Computed values

compound  space group  system  functional  remark  result
monoclinic AlGa3H4Na4P4  Cm, #8  -  hybrid DFT (HSE06)  -  calculated band gap 2.8 eV
monoclinic La-Au-Zn compound La8AuZn2  C2/m, #12  (0 1 0) facet, film thickness 7.8 Å  DFT (r2SCAN)  -  E_surf 0.8 J/m²
tetragonal Ag-Ga compound Ag5Ga4  I4/mmm, #139  (1 1 0) facet, film thickness 21.0 Å  DFT (r2SCAN)  doubtful: the cells may differ in a second way, such as a distortion that only some of them made, so their differences needn't come from the stated change  E_surf 0.5 J/m²
orthorhombic zirconium titanium iron hydride (Zr3TiFe4H4)  Fmm2, #42  -  DFT (r2SCAN)  doubtful: the cells may be in different spin or electronic states, so their differences needn't come from the stated change  volume per atom 11 Å³ per atom